monoclinic HfO2 in P21/c, C on O's site next to interstitial H, on the O site with 3 Hf neighbours at a mean 2.08 Å, net spin 1 μB at charge +2 and 0 μB at charge +1 by HISS (remark: it has rearranged away from the named sites; one charge is never the lowest (negative U); such values missed their lab check) -> vertical emission energy if radiative (electron capture at charge +2) 2.33 eV, vertical photoionization energy (electron release from charge +1) 4.78 eV